Relaxed structures from a DFT study of these cases:
- solid Hf(C12H24N3)2Cl2 (C12H24N3 has SMILES CC(C)N=C([N-]C(C)C)N1CCCCC1); molecular crystal, hypothetical packing copied from the Ti analogue
- gaseous Hf(C12H24N3)2Cl2 (C12H24N3 has SMILES CC(C)N=C([N-]C(C)C)N1CCCCC1); hypothetical packing copied from the Ti analogue

They can include metastable forms, forms that only their symmetry keeps from distorting, and reference structures, such as a clean host or a free molecule. Many lattices were held, and may come from another functional.

The crystal (Hf(C12H24N3)2Cl2), relaxed in rev-vdW-DF2 with the lattice free:
{"group": "P-1", "cell": {"a": 8.215, "b": 13.462, "c": 13.507, "alpha": 86.2, "beta": 75.82, "gamma": 82.22}, "sites": [["C", "2i", 0.0095, 0.3237, 0.7892], ["C", "2i", 0.0139, 0.5763, 0.159], ["C", "2i", 0.0163, 0.042, 0.8285], ["C", "2i", 0.0758, 0.1704, 0.532], ["C", "2i", 0.0953, 0.4022, 0.218], ["C", "2i", 0.1624, 0.7106, 0.2063], ["C", "2i", 0.1647, 0.9853, 0.1471], ["C", "2i", 0.1799, 0.5546, 0.659], ["C", "2i", 0.2103, 0.5889, 0.5462], ["C", "2i", 0.2138, 0.177, 0.433], ["C", "2i", 0.2264, 0.071, 0.287], ["C", "2i", 0.2353, 0.9986, 0.0322], ["C", "2i", 0.268, 0.2826, 0.4141], ["C", "2i", 0.2762, 0.6283, 0.2492], ["C", "2i", 0.2945, 0.5298, 0.1947], ["C", "2i", 0.2968, 0.3684, 0.9956], ["C", "2i", 0.3461, 0.5427, 0.6935], ["C", "2i", 0.3503, 0.3277, 0.0933], ["C", "2i", 0.3627, 0.9511, 0.4028], ["C", "2i", 0.4074, 0.8372, 0.3944], ["C", "2i", 0.4295, 0.1893, 0.6874], ["C", "2i", 0.4448, 0.1399, 0.7906], ["C", "2i", 0.4542, 0.2247, 0.0769], ["C", "2i", 0.4975, 0.0271, 0.7795], ["Cl", "2i", 0.0679, 0.7724, 0.9292], ["Cl", "2i", 0.2634, 0.8265, 0.6703], ["H", "2i", 0.0211, 0.1096, 0.869], ["H", "2i", 0.0409, 0.7825, 0.4764], ["H", "2i", 0.046, 0.0927, 0.5497], ["H", "2i", 0.063, 0.0561, 0.7456], ["H", "2i", 0.0704, 0.5879, 0.0761], ["H", "2i", 0.0796, 0.3319, 0.7086], ["H", "2i", 0.0866, 0.2676, 0.8273], ["H", "2i", 0.0941, 0.5918, 0.5185], ["H", "2i", 0.1016, 0.9802, 0.8528], ["H", "2i", 0.1068, 0.453, 0.8345], ["H", "2i", 0.1149, 0.1966, 0.5971], ["H", "2i", 0.1322, 0.481, 0.6655], ["H", "2i", 0.1457, 0.7798, 0.2488], ["H", "2i", 0.161, 0.3388, 0.406], ["H", "2i", 0.162, 0.0625, 0.0016], ["H", "2i", 0.213, 0.3195, 0.976], ["H", "2i", 0.2221, 0.6151, 0.3316], ["H", "2i", 0.2233, 0.7291, 0.1257], ["H", "2i", 0.2286, 0.9307, 0.9928], ["H", "2i", 0.2287, 0.445, 0.0046], ["H", "2i", 0.2416, 0.969, 0.4588], ["H", "2i", 0.2437, 0.923, 0.1764], ["H", "2i", 0.2529, 0.6639, 0.535], ["H", "2i", 0.3019, 0.8059, 0.375], ["H", "2i", 0.3086, 0.5358, 0.4992], ["H", "2i", 0.3156, 0.3026, 0.4789], ["H", "2i", 0.3235, 0.1617, 0.6647], ["H", "2i", 0.3238, 0.1521, 0.8484], ["H", "2i", 0.3265, 0.5196, 0.775], ["H", "2i", 0.3274, 0.1257, 0.44], ["H", "2i", 0.364, 0.5397, 0.1136], ["H", "2i", 0.3669, 0.4699, 0.2311], ["H", "2i", 0.3683, 0.013, 0.0149], ["H", "2i", 0.3697, 0.2857, 0.3441], ["H", "2i", 0.3805, 0.1706, 0.0559], ["H", "2i", 0.3934, 0.9925, 0.7613], ["H", "2i", 0.3985, 0.2715, 0.693], ["H", "2i", 0.3987, 0.6148, 0.6831], ["H", "2i", 0.4032, 0.6508, 0.2411], ["H", "2i", 0.4092, 0.3707, 0.9314], ["H", "2i", 0.4189, 0.8049, 0.4698], ["H", "2i", 0.4309, 0.7699, 0.9846], ["H", "2i", 0.4344, 0.378, 0.1107], ["H", "2i", 0.4395, 0.486, 0.6483], ["H", "2i", 0.4611, 0.8263, 0.1806], ["H", "2i", 0.4629, 0.9813, 0.4299], ["H", "2i", 0.4794, 0.0096, 0.1495], ["H", "2i", 0.4946, 0.1963, 0.1466], ["Hf", "2i", 0.0108, 0.2177, 0.2342], ["N", "2i", 0.0525, 0.6247, 0.7236], ["N", "2i", 0.1273, 0.5008, 0.2013], ["N", "2i", 0.1505, 0.1469, 0.3484], ["N", "2i", 0.1678, 0.0762, 0.2007], ["N", "2i", 0.2038, 0.3215, 0.1808], ["N", "2i", 0.3502, 0.9963, 0.3031]]}

A free molecule (24 C, 2 Cl, 48 H, 1 Hf and 6 N atoms), relaxed in rev-vdW-DF2:
81
pbc="F F F"
H -4.519 0.291 -1.111
H -4.916 0.955 -2.723
H -3.855 1.865 -1.612
H -1.985 1.913 -3.445
H -1.51 0.389 -4.241
H -3.133 1.073 -4.522
H -0.503 -3.554 2.627
H -2.084 -3.018 1.995
H -1.042 -1.866 2.847
H 1.61 -1.705 0.126
H 1.633 -2.84 1.512
H 1.21 -1.123 1.762
H 1.103 -0.512 -2.371
H 1.971 0.621 -3.449
H 0.352 1.04 -2.821
H 1.287 3.236 -1.833
H 2.873 2.806 -2.544
H 2.745 3.193 -0.811
H -0.064 3.931 3.065
H -0.359 3.272 4.7
H -1.505 2.938 3.368
H -1.255 0.374 3.73
H -0.201 0.781 5.114
H 0.394 -0.316 3.841
H -0.669 -3.38 -3.03
H -1.199 -1.74 -3.467
H -2.835 -3.319 0.027
H -1.73 -4.416 -0.85
H 3.347 3.825 1.259
H 1.948 3.636 2.332
H 4.357 1.664 0.221
H 3.548 0.14 0.702
H -3.456 -2.585 -4.053
H -2.243 -3.582 -4.881
H -4.047 -5.114 -1.253
H -4.496 -3.482 -1.802
H 3.399 2.587 4.071
H 4.105 4.139 3.567
H 4.361 0.37 3.009
H 5.736 0.496 1.885
H -2.454 -5.351 -3.153
H -4.068 -4.972 -3.779
H 5.696 2.978 2.06
H 5.838 2.277 3.681
H -3.248 -0.838 -2.92
H -0.38 -3.182 0.148
H 2.927 0.715 -1.205
H 1.388 1.907 3.567
Cl -1.394 3.145 -0.923
Cl -2.99 1.165 1.659
N -1.969 -2.461 -1.662
N 2.652 1.853 1.485
N -1.867 -0.064 -1.547
N -1.076 -1.203 0.209
N 1.099 1.024 -0.191
N 0.289 1.555 1.818
C -4.121 0.858 -1.966
C -2.347 0.925 -3.765
C -1.038 -2.717 2.151
C 1.113 -1.974 1.07
C 1.306 0.552 -2.574
C 2.233 2.704 -1.653
C -0.441 3.059 3.622
C -0.217 0.58 4.03
C -1.544 -2.692 -3.043
C -2.506 -3.629 -0.973
C 2.905 3.18 2.051
C 3.849 1.136 1.057
C -2.651 -3.323 -3.89
C -3.672 -4.217 -1.773
C 3.878 3.115 3.227
C 4.822 1.007 2.233
C -3.228 -4.561 -3.197
C 5.158 2.38 2.82
C -2.903 0.149 -2.569
C -0.362 -2.318 0.835
C 1.958 1.222 -1.366
C 0.334 1.786 3.263
C -1.637 -1.283 -1.007
C 1.389 1.495 1.036
Hf -1.094 1.033 0.191

A free molecule (24 C, 2 Cl, 48 H, 1 Hf and 6 N atoms), relaxed in rev-vdW-DF2:
81
pbc="F F F"
H 1.564 -3.375 3.048
H 2.42 -2.775 4.497
H 3.003 -2.34 2.867
H 2.792 0.207 3.439
H 1.271 0.813 4.15
H 2.319 -0.285 5.089
H -1.039 -3.057 -1.753
H -2.82 -3.099 -1.593
H -1.773 -3.789 -0.317
H -1.946 0.511 -0.951
H -2.906 -0.601 -1.964
H -1.125 -0.553 -2.124
H -0.749 3.067 1.643
H -0.158 1.419 2.012
H -1.3 1.678 0.666
H 2.228 2.255 1.857
H 1.631 3.9 1.488
H 2.805 3.092 0.408
H 4.054 -0.415 -2.554
H 3.988 -1.549 -3.934
H 3.605 -2.119 -2.286
H 1.247 -2.932 -3.084
H 1.726 -2.444 -4.733
H 0.215 -1.816 -4.019
H -2.244 -3.297 3.435
H -2.266 -3.243 1.662
H -1.128 0.227 3.694
H -1.603 -1.172 4.699
H 1.057 1.541 -4.747
H -0.18 0.655 -3.809
H 2.63 3.037 -3.401
H 2.359 3.18 -1.653
H -4.262 -1.758 1.699
H -4.581 -3.184 2.709
H -3.424 0.491 4.688
H -3.474 0.48 2.909
H -1.369 2.787 -3.335
H -1.146 2.592 -5.09
H 0.261 4.458 -2.051
H 1.58 5.209 -2.973
H -4.077 -1.904 4.766
H -5.28 -1.004 3.827
H 0.832 4.093 -5.051
H -0.552 4.939 -4.339
H 0.352 -1.509 4.155
H -2.691 -1.497 0.326
H 0.432 3.021 -0.525
H 2.021 -0.091 -3.946
Cl 3.806 -0.535 0.854
Cl 1.994 -3.378 -0.345
N -1.621 -1.482 2.595
N 1.083 1.844 -2.643
N 0.699 -0.958 2.153
N -0.598 -1.457 0.411
N 1.174 1.069 -0.361
N 1.399 -0.458 -1.969
C 2.103 -2.515 3.474
C 1.938 -0.06 4.08
C -1.875 -2.967 -1.042
C -1.96 -0.487 -1.412
C -0.44 2.106 1.201
C 1.923 2.935 1.046
C 3.509 -1.271 -2.981
C 1.258 -2.096 -3.799
C -2.492 -2.656 2.56
C -1.822 -0.622 3.758
C 0.356 1.611 -3.887
C 1.843 3.094 -2.617
C -3.97 -2.269 2.634
C -3.277 -0.145 3.799
C -0.613 2.769 -4.141
C 0.952 4.306 -2.899
C -4.231 -1.342 3.825
C 0.144 4.1 -4.184
C 1.205 -1.271 3.5
C -1.831 -1.594 -0.359
C 0.755 2.32 0.264
C 2.035 -0.916 -3.215
C -0.54 -1.322 1.743
C 1.23 0.857 -1.682
Hf 1.566 -1.056 0.138
